DFT results

MnCoTe (F-43m), +3% uniaxial strain along [111] | LDA | density of states N(E) averaged over approximately E_F ± 0.2 eV 0.478 states/eV per atom | average electron speed at the Fermi level 3.991 10⁵ m/s | spin polarization near the Fermi level 99.95 % | largest single-site spin moment (m_max) 3.351 Bohr magnetons
BaGd2O3 (P-3m1) | AM05+U+SOC (remark: not the ground state) | density of states N(E) averaged over approximately E_F ± 0.2 eV 0.342 states/eV per atom | largest single-site spin moment (m_max) 6.867 Bohr magnetons | highest atom-resolved orbital moment m_L in absolute value 0.006 Bohr magnetons
TiTaWAl (F-43m) | LDA (remark: doubtful: the average over energy may be far from the value at the Fermi level itself, and can even change the other way) | density of states N(E) averaged over approximately E_F ± 0.2 eV 0.374 states/eV per atom
LuCu₄In (No. 216), +2.4% biaxial strain in the (001) plane | r²SCAN+SOC | density of states N(E) averaged over approximately E_F ± 0.2 eV 0.105 states/eV per atom | E_strained − E_unstrained 10.16 meV per atom | direction-averaged in-plane stress σ_ip (positive for tension) 4.353 GPa
SrAl₄ (No. 139) | WC (remark: doubtful) | density of states N(E) averaged over approximately E_F ± 0.2 eV 0.243 states/eV per atom
HfZrTi2As2 (I4mm), at 2.5 GPa | TPSS | density of states N(E) averaged over approximately E_F ± 0.2 eV 0.497 states/eV per atom
CuRh₃Al₄ (No. 47) | optB88-vdW | density of states N(E) averaged over approximately E_F ± 0.2 eV 0.392 states/eV per atom
MoVSi (No. 129) | HSE06 | density of states N(E) averaged over approximately E_F ± 0.2 eV 0.441 states/eV per atom
TaW2N3 (R32) | PBEsol | density of states N(E) averaged over approximately E_F ± 0.2 eV 0.454 states/eV per atom | Hill-averaged shear modulus G_H 204.8 GPa | E_Hill 522.9 GPa | c11 677.2 GPa | c12 206.5 GPa | c13 245.1 GPa
Ba₃La (No. 25) | PBEsol | density of states N(E) averaged over approximately E_F ± 0.2 eV 1.802 states/eV per atom | Hill-averaged shear modulus G_H 6.64 GPa | E_Hill 16.78 GPa | orientationally averaged unscreened plasma frequency 2.611 eV | direction-averaged resistivity scaling figure of merit (ρ_0λ) 20.50 10⁻¹⁶ Ω m² | VRH Poisson's ratio 0.263
Ni5SbTe2 (I4/mmm), at 4 GPa | HSE06 | density of states N(E) averaged over approximately E_F ± 0.2 eV 0.399 states/eV per atom
Hf2MoSiC4 (P3m1), +2.25% uniaxial strain along [1-100] | r²SCAN-L | density of states N(E) averaged over approximately E_F ± 0.2 eV 0.299 states/eV per atom | E_strained − E_unstrained 3.948 meV per atom | uniaxial stress (tension positive) 4.162 GPa
Ta₂WMoC₄ (No. 25), on the lattice of Ta2WMoN4 | PBEsol | density of states N(E) averaged over approximately E_F ± 0.2 eV 0.524 states/eV per atom
SrPdP (I41md), -1% uniaxial strain along [100] | HSE06 | density of states N(E) averaged over approximately E_F ± 0.2 eV 0.342 states/eV per atom | E_strained − E_unstrained 0.673 meV per atom | uniaxial stress (tension positive) -0.952 GPa
NbVPt₈ (No. 65), on the lattice of NbVAu8 | WC | density of states N(E) averaged over approximately E_F ± 0.2 eV 1.320 states/eV per atom
EuAg₂Zn₂ (No. 139), on the lattice of CaAg2Zn2 | r²SCAN | density of states N(E) averaged over approximately E_F ± 0.2 eV 0.722 states/eV per atom | spin polarization near the Fermi level 37.73 % | largest single-site spin moment (m_max) 6.905 Bohr magnetons